1. diamond (C), B substitutional neighboring a Mg substitutional, most stable configuration of each charge state: HSE06 hybrid DFT relaxation volume ΔV_rel of the -1 charge state, Fermi energy at the valence band edge 11.2 Å3, ΔV_rel (q = -1, E_F = E_C) 10.3 Å3, formation energy shift per percent of tensile biaxial (001) strain, q = -1, at E_F = E_V -578 meV/%, rate of change of the formation energy with uniaxial-stress tensile strain along [110], q = -1, Fermi energy at the valence band edge, lowest value over orientations -333 meV/%, strain coefficient of the formation energy (tension positive) for uniaxial loading along [110] with free lateral relaxation, most positive over orientations, charge -1, Fermi level at E_V -239 meV/%